GdSbI6 (C2) by r2SCAN+rVV10 shifted to the HSE06 gap => onset of direct absorption at 1 per μm 3.21 eV, calculated onset above band gap 0.21 eV, onset of direct absorption at 10 per μm 3.60 eV, direct absorption at 589 nm 0.00 per μm, efficiency of an ideal solar cell 0.5 μm thick by direct absorption 2.6 %
CsTi(C2O4)2·5H2O (P2_1/m) by r2SCAN+U+rVV10 => electrons per atom (filled shells, Cs 5p) 6.0, band centre from the valence band top (filled shells, Cs 5p) -7.66 eV, electrons per atom (filled shells, Ti 3d) 2.1, band centre from the valence band top (filled shells, Ti 3d) -2.90 eV, electrons per atom (filled shells, H 1s) 0.4, band centre from the valence band top (filled shells, H 1s) -8.90 eV
ZrTi2S (Pnma) by r2SCAN meta-GGA => field gradient Vzz (Zr) 5.67 ×10²¹ V/m², field gradient's asymmetry (Zr) 0.54, quadrupole coupling size (Zr) 24.1 MHz, highest NQR line (Zr) 6.89 MHz, field gradient Vzz (Ti) -3.20 ×10²¹ V/m², field gradient's asymmetry (Ti) 0.35
Ca3MgZn3 (P21/m) by r2SCAN meta-GGA => unscreened plasma energy of free electrons 3.55 eV, least unscreened plasma energy over polarisations 2.96 eV, lowest plasmon 10.33 eV, plasmonic quality −ε1/ε2 at 633 nm 1.4, sunlight absorbed by an opaque piece 26 %, daylight through a 10 nm film 44 %
NiPtTe4 (P2/m) by r2SCAN+rVV10 => permittivity at 633 nm (ε1) -12, permittivity at 633 nm (ε2) 27
Fe2NiCuN (P4/mmm) by r2SCAN meta-GGA => colour CIELAB (L*) 73, colour CIELAB (a*) -2, colour CIELAB (b*) 4, colour CIELAB (C*) 5
BaSrZnF6 (P-31c) by r2SCAN+SOC => valence spin splitting 0.00 meV, valence spin splitting coefficient α 0.00 eV Å, conduction spin splitting 0.00 meV, conduction spin splitting coefficient α 0.00 eV Å
Rh2PdPt (P4mm) by r2SCAN meta-GGA => elastic constant (C11) 402 GPa, elastic constant (C12) 160 GPa, elastic constant (C13) 199 GPa, elastic constant (C33) 335 GPa, elastic constant (C44) 118 GPa, elastic constant (C66) 87.9 GPa
CdSbO2I (P2_1/m) by r2SCAN meta-GGA => energy of formation -1.17 eV/atom
W2RhPt5 (Amm2) by r2SCAN meta-GGA => interband ε2 (0.5 eV) 62, interband ε2 (0.75 eV) 65, interband ε2 (1 eV) 42, interband ε2 (1.25 eV) 47, interband ε2 (1.5 eV) 37, interband ε2 (2 eV) 35
Mo3RuB3 (Cmcm) by r2SCAN meta-GGA => field gradient Vzz (Ru) 5.36 ×10²¹ V/m², field gradient's asymmetry (Ru) 0.52, quadrupole coupling size (Ru) 59.7 MHz, highest NQR line (Ru) 17.1 MHz
CaCo(SO4)2 (C2/m) by r2SCAN+U => elastic constant (C11) 90.2 GPa, elastic constant (C12) 36.9 GPa, elastic constant (C13) 29.5 GPa, elastic constant (C22) 169 GPa, elastic constant (C23) 67.2 GPa, elastic constant (C33) 102 GPa
Co3NiAs4 (Pm) by r2SCAN meta-GGA => elastic constant (C44) 56.4 GPa, elastic constant (C55) 101 GPa, elastic constant (C66) 98.0 GPa, elastic constant (C15) 2.5 GPa, elastic constant (C25) 1.8 GPa, elastic constant (C35) 1.4 GPa
FeCoZnGe (I-4m2) by r2SCAN meta-GGA => log moment slope with log volume 2.91, hydrostatic bulk modulus 145 GPa
Y3Mg3Pd2Pt (P-62m) by r2SCAN meta-GGA => mean Bader charge (Y) 1.61 e, mean Bader charge (Mg) 1.39 e, mean Bader charge (Pd) -2.68 e, mean Bader charge (Pt) -3.64 e
YZrSi2 (Pmc2_1) by r2SCAN meta-GGA => field gradient Vzz (Y) 1.03 ×10²¹ V/m², field gradient's asymmetry (Y) 0.53, field gradient Vzz (Zr) -1.38 ×10²¹ V/m², field gradient's asymmetry (Zr) 0.83, quadrupole coupling size (Zr) 5.86 MHz, highest NQR line (Zr) 1.59 MHz